With hybrid DFT (HSE06), we obtain for GaB$_{3}$PAs$_{3}$ in Cm a mean B-site bond distance (CN = 4) of 2.086 angstrom.

Calculations on InBPSb in P2$_{1}$/m with DFT-PBEsol yield a mean B-site bond distance (CN = 4) of 2.289 angstrom.